Calculated properties

With SevenNet-0 (machine-learned potential), we obtain for trigonal GeSn2 [P3m1] (remark: without LO-TO splitting) a top zone-centre optical mode of 204 cm⁻¹. Calculations on tetragonal TaMo8 [I4/mmm] (+1.5% shear, axes [001] and [100]) with MACE-MPA-0 (machine-learned potential) (remark: without LO-TO splitting) yield a top zone-centre optical mode of 258 cm⁻¹.